We ran DFT (PBEsol) on Li2CoRhO4 (P2/m) and found that its heat of formation is -1.4 eV per atom.

We ran DFT (PBEsol) on MgHf2Mo (Fm-3m) and found that its V/N is 19 Å3/atom.

We ran r²SCAN+rVV10 on NaLi(N3)2 (P-1) and found that its dn_avg/dP is 15.05 10⁻³ per GPa, its maximum acousto-optic figure of merit M2 for longitudinal waves is 16.44 10⁻¹⁵ s³/kg and its maximum Brillouin figure of merit n⁷p²/(ρv) is 1674.9 10⁻⁹ m² s/kg.

We ran r²SCAN+rVV10, for the best-conducting or the mean polarisation on BaBi2Sb (P4/mmm) and found that its lowest plasmon resonance energy (max-conductivity or avg. polarization) is 11.15 eV.

We ran hybrid DFT (HSE06) on CsTlTe3 (Imm2) and found that its calculated direct band gap is 1.49 eV.

We ran rev-vdW-DF2 on ordered PCl1.5I1.5 (P31m) and found that its calculated direct band gap is 2.04 eV.

When InGa2Se3 (C2/m) is calculated with r²SCAN+rVV10, the V/N is 26 Å3/atom.

When HgBeF4 (I41/a) is calculated with hybrid DFT (HSE06), the calculated E_gap is 4.7 eV.

When KAgI2 (I4/mcm) is calculated with hybrid DFT (HSE06), the calculated E_gap is 3.7 eV.

We ran r²SCAN, from the optical spectrum on PdAlGe (F-43m) and found that its ωp,intra is 7.08 eV.

We ran hybrid DFT (HSE06) on In2SiF6 (Fm-3m) and found that its calculated E_gap is 4.6 eV.

We ran r²SCAN+rVV10 on Cs3Na3As2 (R-3m) and found that its calculated Kane energy at the minimum direct band gap is 3.61 eV and its calculated absorption onset relative to the band gap is 0.25 eV.